Simulation summary

Compound, Space group, System, measured, Method, Result
fcc gold, -, "(110) surface, thickness t = 17.2 Å", Au (Fm-3m): mean surface energy 1.41 J/m² (near melting point), EAM (force field), surface energy 0.67 J/m2
ordered Hf₀.₇₅Zr₀.₂₅Se₂, "P2/m, no. 10", "two-dimensional structure, 2L", -, GGA-PBEsol, ionization energy 5.47 eV